First-principles data

We ran B2GP-PLYP-D3(BJ)//ωB97X-D3(BJ) on gaseous Mo(PF3)2 (name: bis(trifluorophosphine)molybdenum) (remark: a ground state's spin is unsure) and found that its triplet-to-singlet electronic energy change is 0.05 eV. We ran a collision-limit estimate on CCSD(T)//PBE0-D3(BJ) on the gas-phase reaction Hf(iPr)(NMe2)3 → Hf(NMe2)3 + iPr (remark: not checked against measurements) and found that its log10 of the upper-bound first-order rate constant (s⁻¹) in the high-pressure limit at 200 °C is -12.6, its log10 of the upper-bound first-order rate constant (s⁻¹) in the high-pressure limit at 300 °C is -7.0 and its log10 of the upper-bound first-order rate constant (s⁻¹) in the high-pressure limit at 400 °C is -3.0. When Co diffusion via vacancies in TaC [Fm-3m] (on Ta's site, paired with a vacancy of Ta) is calculated with PBEsol on r²SCAN geometries (remark: not checked against measurements), the vacancy–solute binding energy, positive for attraction is -0.03 eV. When a freestanding (001)-oriented rutile TiO2 (P42/mnm) film 5 cation layers thick (bare) is calculated with one-shot HSE06 on r²SCAN+rVV10 orbitals and geometries (remark: not checked against measurements; the k-mesh can miss a band edge), the ionization energy averaged over both surfaces is 6.84 eV. When a single W atom adsorbed on TiN(111) with a complete O overlayer at the bulk-continuation N sites (unreacted with the surface) is calculated with PBEsol (remark: the same calculation in r2SCAN+rVV10 missed its lab check; an idealized termination), the energy gain on adsorption of an isolated atom, E(slab) + E(free atom) − E(adatom/slab) is 5.04 eV. When gaseous TiFCl (name: chlorofluorotitanium) is calculated with ωB97X-D3(BJ), the ZPE is 0.072 eV. We ran RPBE on adsorption structure of C2H2 on unterminated cubic TaN(100), distorted (coverage 0.65 per nm², intact) (remark: the same calculation in r2SCAN+rVV10 missed its lab check; may include a relaxation of the slab itself; the thin slab distorts; the surface is metastable, as it has a lower form; a bond of the surface opens) and found that its adsorption energy (negative if bound) is -1.73 eV. When the band of the antisymmetric N-H stretch of weakly hydrogen-bonded NH2 bonded to Al (4 modes per cell) at the reacting site before the step N-H* + Hf(NMe2)4 → N-Hf(NMe2)3* + HNMe2 on AlN(10-10) fully covered with Al–NH2 and N–H groups (one adsorbate per top-layer Al or N) (0.9 nm² cell) is calculated with PBEsol, the average interatomic distance in the bonds that stretch is 1.024 Å. When a Ga atom (bonded to 5 O at 1.85 to 2.25 Å) in amorphous-phase Ga2O3 (defect-free, quenched sample 4) is calculated with LAK on r²SCAN geometries (remark: such values missed their lab check; a learned potential made the glass), the ⁷¹Ga quadrupole coupling constant (C_Q) is -18.1 MHz. We ran r2SCAN on an O atom (bonded to 1 Ga and 3 Zn; 3.05 Å from the defect) at an O vacancy holding one H (charge -1; as H on metal; the missing O was bonded to 2 In and 2 Zn; nearest metals Zn at 1.9 Å, In at 2.0 Å, In at 2.5 Å, Zn at 2.8 Å and In at 3.5 Å) in InGaZnO4 quenched into the amorphous state at 270 K ps⁻¹ (remark: not checked against measurements; a learned potential made the glass; metals trap two of the electrons, and in HSE06 such forms are almost never as stable as charge +1; includes a lasting rearrangement of the glass; without the cell's charged background, about 0.2 eV higher per unit of positive charge; with the core hole its sign may differ) and found that its ΔEB(O 1s, initial state) with respect to the pristine-film O average is 0.14 eV and its defect-induced initial-state shift in the O 1s binding energy of the same atom is -0.10 eV. When gaseous TaI2 (name: tantalum diiodide) is calculated with r²SCAN-D4//ωB97X-D3(BJ) (remark: not checked against measurements; a ground state's spin is unsure), the IP_vert is 7.47 eV, the AIE is 7.27 eV and the AEA is 1.54 eV. We ran CCSD(T)//ωB97X-D3(BJ) on the unimolecular gas-phase decomposition of GaCl2(NH3) to GaCl2 + NH3 (remark: not checked against measurements) and found that its ΔE_diss(0 K) is 0.94 eV.